Computed values

formula	symmetry	case	functional	result	observed
Ti13S24	P-1	-	DFT (r2SCAN)	theoretical density 3.24 g/cm³; formation energy ΔEcp relative to the most competing phases 0 meV per atom; atomisation energy per atom 5.10 eV/atom; D(EF) 0.40 per eV per atom	-
H2KS3	P1	-	r²SCAN+rVV10	theoretical density 1.73 g/cm³; formation energy ΔEcp relative to the most competing phases 38 meV per atom; atomisation energy per atom 2.94 eV/atom	-
Bi2O4Pb	I4/mmm	-	optB86b-vdW	theoretical density 9.09 g/cm³	-
Bi6Cl2O3Rb2S6	P-1	-	r²SCAN+rVV10	theoretical density 6.02 g/cm³; formation energy ΔEcp relative to the most competing phases 53 meV per atom; atomisation energy per atom 3.50 eV/atom	-
AuGaHf3	Pmn2_1	-	DFT (r2SCAN)	theoretical density 13.57 g/cm³; formation energy ΔEcp relative to the most competing phases 68 meV per atom; atomisation energy per atom 5.52 eV/atom; D(EF) 0.87 per eV per atom	-
InPd5Y	Cmmm	-	DFT (r2SCAN)	theoretical density 10.32 g/cm³; formation energy ΔEcp relative to the most competing phases 27 meV per atom; atomisation energy per atom 4.58 eV/atom; D(EF) 0.38 per eV per atom	-
C3Pt2Ta4	P-3m1	-	DFT (r2SCAN)	theoretical density 16.20 g/cm³; formation energy ΔEcp relative to the most competing phases 106 meV per atom; atomisation energy per atom 7.96 eV/atom; D(EF) 0.37 per eV per atom	-
La3Pd3Sn2	Cmcm	-	DFT (r2SCAN)	theoretical density 8.04 g/cm³; atomisation energy per atom 4.68 eV/atom; D(EF) 0.781 per eV per atom	-
Al2GaP3	Cmc2_1	-	r²SCAN+rVV10	theoretical density 2.95 g/cm³; formation energy ΔEcp relative to the most competing phases 10 meV per atom; atomisation energy per atom 4.18 eV/atom	-
ScPt5Bi2	I4/mmm	-	DFT (r2SCAN)	theoretical density 14.05 g/cm³; formation energy ΔEcp relative to the most competing phases -5 meV per atom; atomisation energy per atom 5.33 eV/atom; D(EF) 0.39 per eV per atom	-
AuB5V3	P-3m1	-	DFT (r2SCAN)	theoretical density 8.08 g/cm³; formation energy ΔEcp relative to the most competing phases 59 meV per atom; atomisation energy per atom 6.02 eV/atom; D(EF) 0.47 per eV per atom	-
Ca16Ir	Im-3m	-	DFT (r2SCAN)	theoretical density 1.98 g/cm³; atomisation energy per atom 2.45 eV/atom; D(EF) 1.076 per eV per atom	-
O3ScTl	Ibca	-	DFT (r2SCAN)	theoretical density 7.36 g/cm³; formation energy ΔEcp relative to the most competing phases 59 meV per atom; atomisation energy per atom 5.17 eV/atom	-
Co4Mn2Sb3Ti	I-4m2	-	DFT (r2SCAN)	theoretical density 8.24 g/cm³; formation energy ΔEcp relative to the most competing phases 41 meV per atom; atomisation energy per atom 4.05 eV/atom; D(EF) 0.30 per eV per atom	-
Ca2Ni5O12	P-1	-	r²SCAN+U	theoretical density 4.40 g/cm³; formation energy ΔEcp relative to the most competing phases 61 meV per atom	-
O4Ru	C2/c	-	DFT (r2SCAN)	theoretical density 3.50 g/cm³; formation energy ΔEcp relative to the most competing phases 55 meV per atom; atomisation energy per atom 4.21 eV/atom	density = 3.29 g/cm³ (monoclinic, relative density)
LaBO3	R3m	-	r²SCAN+rVV10	theoretical density 5.49 g/cm³; atomisation energy per atom 7.13 eV/atom	LaBO3 (high-temperature monoclinic, P21/m): density = 5.06 g/cm³ (directly measured density)
ZnAlPS	Pmn21	-	DFT (r2SCAN)	theoretical density 3.22 g/cm³; formation energy ΔEcp relative to the most competing phases -2 meV per atom; atomisation energy per atom 3.72 eV/atom	-
Mg2AlSbO6	R-3	-	DFT (r2SCAN)	theoretical density 4.80 g/cm³; atomisation energy per atom 5.20 eV/atom	-
Sb3Se2	R-3m	-	r²SCAN+rVV10	theoretical density 6.27 g/cm³; formation energy ΔEcp relative to the most competing phases 68 meV per atom; atomisation energy per atom 2.88 eV/atom; D(EF) 0.58 per eV per atom	-
I6In6Pb11SnTe12	P2	-	r²SCAN+rVV10	theoretical density 6.94 g/cm³; formation energy ΔEcp relative to the most competing phases 42 meV per atom; atomisation energy per atom 3.02 eV/atom	-
SnGeO2F4	C2/m	-	r²SCAN+rVV10	theoretical density 5.36 g/cm³; formation energy ΔEcp relative to the most competing phases 55 meV per atom; atomisation energy per atom 4.39 eV/atom	-
Ca3Li4N6Si2	C2/m	-	r²SCAN+rVV10	theoretical density 2.88 g/cm³; formation energy ΔEcp relative to the most competing phases 8 meV per atom; atomisation energy per atom 4.63 eV/atom	-
CsO5Sc3	Cmcm	-	DFT (r2SCAN)	theoretical density 4.13 g/cm³; formation energy ΔEcp relative to the most competing phases 33 meV per atom; atomisation energy per atom 6.41 eV/atom	-
Be7CuInS16Zn7	R3m	-	DFT (r2SCAN)	theoretical density 3.59 g/cm³; formation energy ΔEcp relative to the most competing phases 68 meV per atom; atomisation energy per atom 3.80 eV/atom	-
Hf4InS8	P-3m1	-	DFT (r2SCAN)	theoretical density 5.05 g/cm³; formation energy ΔEcp relative to the most competing phases 28 meV per atom; atomisation energy per atom 5.60 eV/atom; D(EF) 0.32 per eV per atom	-
BeAl2O4	Pnma	-	r²SCAN+U	theoretical density 3.71 g/cm³	density = 3.71 g/cm³ (chrysoberyl, printed as specific gravity)
AuBa12Lu23O48	Pm	ISPIN = 1	DFT (r2SCAN)	theoretical density 8.74 g/cm³; atomisation energy per atom 6.56 eV/atom	-
CuGaMg2Se4	I-42m	-	DFT (r2SCAN)	theoretical density 4.30 g/cm³; formation energy ΔEcp relative to the most competing phases 30 meV per atom; atomisation energy per atom 3.53 eV/atom	-
MgBe2Te3	Cc	-	r²SCAN+rVV10	theoretical density 4.58 g/cm³; formation energy ΔEcp relative to the most competing phases 49 meV per atom; atomisation energy per atom 3.45 eV/atom	-
Hf11NiO24	P2	-	DFT (r2SCAN)	theoretical density 9.33 g/cm³; formation energy ΔEcp relative to the most competing phases 64 meV per atom; atomisation energy per atom 7.46 eV/atom	-
CoS	F-43m	-	DFT-PBEsol	theoretical density 5.18 g/cm³; formation energy ΔEcp relative to the most competing phases 191 meV per atom; D(EF) 1.05 per eV per atom	CoS (P63/mmc): density = 5.95 g/cm³